Simulation summary

We ran DFT (r2SCAN) on Mo2GaB2 in Cmmm and found that its shear modulus is 89.7 GPa and its Young's modulus is 240 GPa. When Sc3Zr3NiSb2 in P-62m is calculated with DFT (PBEsol), the shear modulus is 53 GPa and the Young's modulus is 135 GPa. When FeCo3Rh4Si4 in Pm is calculated with DFT (r2SCAN), the shear modulus is 78 GPa and the Young's modulus is 210 GPa. When Mn2RuSn in I-4m2 is calculated with DFT (r2SCAN), the shear modulus is 71 GPa and the Young's modulus is 182 GPa.